## BeAl2SiN4 (Pc), (010) surface
HSE06, as a correction to r2SCAN results
HSE06 E_vac − E_VBM at the most stable surface: 6.73 eV
electron affinity (EA) from the HSE06 hybrid functional: 0.31 eV

## ZrAl3-type MnPd3
DFT (r2SCAN) results
bulk modulus: 162 GPa

## TmPdGa5 (P4/mmm)
DFT (r2SCAN) results
mass per unit volume: 8.23 g/cm3
energy relative to the most stable decomposition products: 14 meV atom⁻¹
DOS at EF: 0.32 per eV per atom

## GdTaRu2 (Fm-3m)
DFT (r2SCAN) results
mass per unit volume: 12.85 g/cm3
energy relative to the most stable decomposition products: 122 meV atom⁻¹
cohesive energy: 6.41 eV/atom
DOS at EF: 0.21 per eV per atom

## CoAl24B7N32 (P1)
PBE0 results
computed E_gap: 2.76 eV

## GdRh3 (Pm-3m)
DFT (r2SCAN) results
remark: the magnetic order is undecided
total magnetic moment per atom: 1.75 μ_B/atom

## Al2Si2O7 (C2/c), Na in an interstitial position (Na_i)
the study of a defect (r2SCAN, against HSE06's band edges, with one trapped carrier's self-interaction removed) results
E_form (mid-gap Fermi level, growth conditions favoring the defect): 1.11 eV
formation energy of the interstitial with the Fermi level at midgap, referenced to the pure element: -0.32 eV

## La8Cu7CrO24 (Pm-3m)
r2SCAN+U results
V/N: 11.4 A^3/atom

## PbBi4Te7 (P-3m1), (10-11) facet
r2SCAN+rVV10 results
remark: perhaps lowered by a distortion
surface energy per unit area: 0.47 J/m^2

## Pb2O3 (P21/c), (100) facet
band alignment in G0W0 (on r2SCAN's bands) results
G₀W₀ ionisation potential (IP): 6.34 eV
G0W0 electron affinity of the most stable surface: 4.10 eV

## Ni3Sn-type MoRh3, (20-21) facet
DFT (r2SCAN) results
work function φ: 4.89 eV

## SrCa7Mg4O12 (P3m1)
revTPSS results
V/N: 12.6 A^3/atom